- Cu (No. 225), Si_Cu-O_i pair, 108-site cell, d$_{pair}$ = 4.02 Å, 1 host neighbor in common, CN(O–Cu) = 6: DFT (r2SCAN) (remark: not checked against measurements) binding energy (positive if they attract) 0.015 eV